DFT results

- Si16BC14N (P-42m): DFT (r2SCAN) bulk modulus 221 GPa
- tetragonal La₅Ir₃ (I4̄): DFT (r2SCAN) bulk modulus 55 GPa